Formula  Symmetry  Case  Functional  Remark  Result
Ti4CN3  P4/mmm  neutral C-on-N antisite (site 2 of 2), 32-atom cell, from the pure elements  MACE-MPA-0 (machine-learned potential)  -  formation energy 1.69 eV
La2YSe3  #71  -  r2SCAN+rVV10  doubtful: it includes the strain energy of another functional's geometry  formation energy -2.19 eV/atom
CuPt-ordered InAlP2  -  -  PET-MAD-S 1.6 (machine-learned potential)  -  volume 23.0 Å³/atom
Ge2TeSe  #26  free-standing 2D crystal, 2-layer slab  PBE0@PBE  doubtful: the cells may differ in a second way, such as a distortion that only some of them made, so their differences needn't come from the stated change  electron affinity 3.21 eV